First-principles data

Formula  Symmetry  Case  Theory  Remark  Result
In4AlGaN4Sb2  P1  -  rev-vdW-DF2  doubtful: it includes the strain energy of another functional's geometry  E_form -0.07 eV/atom
Nb3V3C5N  P4/mmm  -  GGA-PBEsol  -  near-Fermi-level density of states (DOS, window half-width ≈ 0.4 eV) 0.555 states/eV per atom
Ti3RuAl2  P4/mmm  -  GGA-PBEsol  -  softest optical mode frequency at q = 0 (negative if unstable) 108.9 cm-1
CdZn4Se2Te3  R3m  [1-100] axis strained uniaxially by +1%  PET-OMat-S (machine-learned potential)  -  strain energy Es 0.495 meV atom⁻¹; longitudinal stress in uniaxial tension (+) or compression (−) 0.553 GPa